r2SCAN-D4/SMD//B3LYP-D4 predicts that the aqueous cleavage of the Ge-O bond of Ge(OH)3-OSiH3 (a cluster model of SiGe's oxide) by NH2OH (by its O) (with 3 extra explicit water molecules and 1 M etchant, via an associative route) (remark: this method missed its lab check; the change with temperature is unreliable) has a per-bond log10 TST rate (rate in s⁻¹) for 1 M etchant at T = 80 °C of 4.0.
LC-ωPBE-D3(BJ)/SMD//B3LYP-D4 predicts that the aqueous-phase hydrolysis of the Si-N linkage by H3O⁺ in the Si(NH2)3-N(CH3)2 cluster representing SiCN (with 3 extra explicit water molecules and 1 M etchant, via an associative route) (remark: this method missed its lab check; the change with temperature is unreliable; probably overstates the barrier, as another protonated group would leave first; ωB97M-V's Si-N barriers are far below those from measured etch rates) has a per-bond log10 TST rate (rate in s⁻¹) for 1 M etchant at T = 80 °C of 7.2 and a per-bond log10 TST rate (rate in s⁻¹) for 1 M etchant at T = 160 °C of 8.3.
DLPNO-CCSD(T)/CBS//B3LYP-D4 plus ωB97M-V/SMD solvation predicts that the wet-chemical oxidation of silicon by an aqueous HCl/H2O2 mixture as modeled at the Si-Si bond of the SiH2(SiH3)-SiH3 cluster (1 mol dm⁻³ preassociated etchant, 3 further water molecules treated explicitly, oxidation in one elementary step) (remark: this method missed its lab check; the change with temperature is unreliable) has a log10 of the per-bond transition state theory rate in s⁻¹ at 80 °C with 1 M preformed etchant complex of -8.7.
PBE0-D3(BJ)/SMD//B3LYP-D4 gives the aqueous cleavage of the Si-O bond of Si(CH3)3-OSi(OH)3 (a cluster model of a silylated oxide or low-k film) by water (helped by H3PO4) (3 additional explicit water molecules, 1 M etchant, direct pathway without adduct formation) (remark: this method missed its lab check; the change with temperature is unreliable) a per-bond log10 TST rate (rate in s⁻¹) for 1 M etchant at T = 80 °C of -3.6 and a per-bond log10 TST rate (rate in s⁻¹) for 1 M etchant at T = 160 °C of -2.6.
ωB97M-V/C-PCM//B3LYP-D4 predicts that the aqueous cleavage of the Si-N bond of Si(NH2)3-NHBH2 (a cluster model of SiBN) by HF with H3O⁺ (3 further explicit waters, etchant at 1 mol/L, its parts already together, associative path) (remark: this method missed its lab check; the change with temperature is unreliable; probably overstates the barrier, as another protonated group would leave first; ωB97M-V's Si-N barriers are far below those from measured etch rates) has a log10 of the per-bond transition state theory rate in s⁻¹ at 80 °C with 1 M preformed etchant complex of -6.5.
ωB97M-V/C-PCM//B3LYP-D4 gives the aqueous cleavage of the Si-O bond of Si(OH)2-O in the ring Si(OH)2O(SiH2O)3 (a cluster model of SiO2) by water (associative pathway in pure water, 3 extra explicit H2O) (remark: this method missed its lab check; the change with temperature is unreliable) a log10 of the per-bond transition state theory rate in s⁻¹ at 80 °C in pure H2O of -3.0 and a log10 of the per-bond transition state theory rate in s⁻¹ at 160 °C in pure H2O of -1.9.
r2SCAN-D4/SMD//B3LYP-D4 gives OH⁻-mediated Ge–Ge scission of Ge(GeH3)(SiH3)(OH)-GeH3 (a cluster representing SiGe) in aqueous medium (with 3 extra explicit water molecules and 1 M etchant, via an associative route) (remark: this method missed its lab check; the change with temperature is unreliable; ωB97M-V's barriers for Ge and SiGe are far above those from measured etch rates) a per-bond log10 TST rate (rate in s⁻¹) for 1 M etchant at T = 80 °C of 1.4.
LC-ωPBE-D3(BJ)/SMD//B3LYP-D4 predicts that the H2O2-induced oxidation in water of the Ge–Sn linkage in a GeH3–SnH3 cluster representing GeSn (etchant conc. 1 M, single-step oxidation, 3 added explicit H₂O) (remark: this method missed its lab check; the change with temperature is unreliable) has a per-bond log10 TST rate (rate in s⁻¹) for 1 M etchant at T = 80 °C of -15.2.